## orthorhombic intermetallic CoAgCu2 [Pmm2, #25], -1.6% strain applied along the [001] axis
LDA results
density of states within about 0.2 eV of the Fermi level: 0.915 states/eV per atom
mean Fermi velocity: 2.850 10⁵ m/s
spin polarisation near the Fermi level: -60.67 %
largest spin moment on one atom: 1.413 μB

## tetragonal hafnium zirconium oxide (Hf3ZrO8) [P-4m2, #115], under biaxial strain of +2% in the (100) plane
PBEsol results
volume: 11.2 Å³ per atom

## tetragonal lithium strontium cobalt nitride (LiSr2CoN2) [P4_2/mnm, #136], collinear AFM, moments changing sign from one (001) plane to the next
PBE results
largest spin moment on one atom: 1.498 μB
energy relative to the ferromagnetic start: 17.61 meV per Co atom

## stannite SnCdAg2S4
r2SCAN results
density: 4.860 g/cm³
mean distance to the nearest neighbour: 2.471 Å
lattice constant a: 5.741 Å
lattice constant c: 11.92 Å
mean distance from the Ag site to its 4 nearest neighbours: 2.546 Å
experiment: SnCdAg2S4 (orthorhombic, Cmc21): density 4.9521 g/cm³ (X-ray density)